Calculated properties

Compound & Space group & Theory & Magnetic moment [μB per atom] \\
\hline
La$_{3}$Al$_{2}$O$_{7}$ & I4/mmm, #139 & r2SCAN meta-GGA & 0.00 \\